DFT results

K2S(111)/MgBe2N2(0001) interface
functional: r2SCAN+rVV10 with HSE06 band edges
valence band lineup (film measured from the substrate): 1.22 eV
conduction band lineup (film measured from the substrate): -0.855 eV

cubic GaN(100)/NaF(100) interface
functional: r2SCAN+rVV10 with HSE06 band edges
valence band lineup (film measured from the substrate): 5.37 eV
conduction band lineup (film measured from the substrate): -0.465 eV

AlPO4(0001)/cubic C(111) interface
functional: r2SCAN+rVV10 with HSE06 band edges
valence band lineup (film measured from the substrate): -1.81 eV
conduction band lineup (film measured from the substrate): 0.723 eV

CaTe(100)/Y6WO12(11-20) interface
functional: r2SCAN+rVV10 with HSE06 band edges
valence band lineup (film measured from the substrate): 2.57 eV
conduction band lineup (film measured from the substrate): 0.175 eV

Si2CN4(100)/ZnSnAs2(110) interface
functional: r2SCAN+rVV10 with HSE06 band edges
valence band lineup (film measured from the substrate): -1.68 eV
conduction band lineup (film measured from the substrate): 3.45 eV

P63mc BeO(11-20) on Pnma BeAl2O4(010), fit 2
functional: r2SCAN+rVV10 with HSE06 band edges
valence band lineup (film measured from the substrate): 0.236 eV
conduction band lineup (film measured from the substrate): 1.42 eV

Fm-3m LiF(100) on Pnnm RuP2(101)
functional: r2SCAN+rVV10 with HSE06 band edges
valence band lineup (film measured from the substrate): -4.14 eV
conduction band lineup (film measured from the substrate): 6.66 eV

MgBr2(0001)/Bi2Se3(0001) interface
functional: r2SCAN+rVV10 with HSE06 band edges
valence band lineup (film measured from the substrate): -1.96 eV
conduction band lineup (film measured from the substrate): 3.28 eV

MgO(100)/Ba2CaWO6(001) interface
functional: r2SCAN+rVV10 with HSE06 band edges
valence band lineup (film measured from the substrate): 0.376 eV
conduction band lineup (film measured from the substrate): 2.82 eV

cubic HfO2(110)/P2O5(100) interface
functional: r2SCAN+rVV10 with HSE06 band edges
valence band lineup (film measured from the substrate): 5.46 eV
conduction band lineup (film measured from the substrate): 3.29 eV

trigonal SiO2(01-11)/cubic HfO2(110) interface, coincidence cell 2
functional: r2SCAN+rVV10 with HSE06 band edges
valence band lineup (film measured from the substrate): -0.990 eV
conduction band lineup (film measured from the substrate): 1.44 eV

hexagonal BN(0001)/AcOCl(001) interface
functional: r2SCAN+rVV10 with HSE06 band edges
valence band lineup (film measured from the substrate): 0.892 eV
conduction band lineup (film measured from the substrate): 0.718 eV

BaF2(110)/InAs(110) interface
functional: r2SCAN+rVV10 with HSE06 band edges
valence band lineup (film measured from the substrate): -5.23 eV
conduction band lineup (film measured from the substrate): 3.31 eV

cubic C(110)/ScNiBi(110) interface
functional: r2SCAN+rVV10 with HSE06 band edges
valence band lineup (film measured from the substrate): -1.13 eV
conduction band lineup (film measured from the substrate): 3.97 eV

F-43m GaAs(100) on Pnnm FeP2(101)
functional: r2SCAN+rVV10 with HSE06 band edges
valence band lineup (film measured from the substrate): 0.406 eV
conduction band lineup (film measured from the substrate): 0.0980 eV

Fm-3m Ar(100) on I4/mmm XeF2(101)
functional: r2SCAN+rVV10 with HSE06 band edges
valence band lineup (film measured from the substrate): -2.50 eV
conduction band lineup (film measured from the substrate): 4.03 eV

K2Se(110)/Cu3TaS4(110) interface
functional: r2SCAN+rVV10 with HSE06 band edges
valence band lineup (film measured from the substrate): 0.0726 eV
conduction band lineup (film measured from the substrate): 0.186 eV

Y2Si2O7(010)/cubic HfO2(111) interface
functional: r2SCAN+rVV10 with HSE06 band edges
valence band lineup (film measured from the substrate): 0.280 eV
conduction band lineup (film measured from the substrate): 1.47 eV

P63mc AlN(10-10) on R-3c Ga2O3(10-11), fit 2
functional: r2SCAN+rVV10 with HSE06 band edges
valence band lineup (film measured from the substrate): 1.34 eV
conduction band lineup (film measured from the substrate): 2.34 eV
observed: the interface of AlN with Ga2O3: valence band offset = 0.09 eV (AlN's edge is the higher, AlN by plasma-enhanced ALD, XPS Kraut method), conduction band offset = 1.39 eV (AlN's edge is the higher, AlN by plasma-enhanced ALD, XPS Kraut method)

Li2S(111)/Ag3AsSe3(11-20) interface
functional: r2SCAN+rVV10 with HSE06 band edges
valence band lineup (film measured from the substrate): -1.51 eV
conduction band lineup (film measured from the substrate): 1.46 eV

Cmcm TlI(010) on Pm-3m BaSnO3(110)
functional: r2SCAN+rVV10 with HSE06 band edges
valence band lineup (film measured from the substrate): 1.85 eV
conduction band lineup (film measured from the substrate): 1.52 eV

BiOBr(001)/LaSF(001) interface
functional: r2SCAN+rVV10 with HSE06 band edges
valence band lineup (film measured from the substrate): -1.03 eV
conduction band lineup (film measured from the substrate): -0.584 eV

NaCl(100)/PtP2(100) interface
functional: r2SCAN+rVV10 with HSE06 band edges
valence band lineup (film measured from the substrate): -2.26 eV
conduction band lineup (film measured from the substrate): 2.67 eV

Si(100)/La2Si2O7(011) interface, coincidence cell 2
functional: r2SCAN+rVV10 with HSE06 band edges
valence band lineup (film measured from the substrate): 2.72 eV
conduction band lineup (film measured from the substrate): -3.11 eV